Simulation summary

According to r2SCAN-D4/SMD//B3LYP-D4, the aqueous cleavage of the Si-O bond of Si(OH)3-OSi(OSiH3)3 (a cluster model of SiO2) by HF2⁻ (3 further explicit waters, etchant at 1 mol/L, associative path) (remark: this method missed its lab check; in ωB97M-V/SMD it lies below a neighboring minimum, so is no barrier from that side) has a Gibbs free energy of the second transition state (H transfer) relative to the separated reactants at 25 °C of 19.9 kJ mol⁻¹.
According to LC-ωPBE-D3(BJ)/SMD//B3LYP-D4, the acetic acid-aided breaking of the Si-N bond in SiF3-N(SiH3)2, a cluster representing silicon nitride, by water in aqueous solution (3 additional explicit water molecules, 1 M etchant, associative mechanism) (remark: this method missed its lab check; in ωB97M-V/SMD it lies below a neighboring minimum, so is no barrier from that side) has a Gibbs free energy of the second transition state (H transfer) relative to the separated reactants at 25 °C of 1.0 kJ mol⁻¹.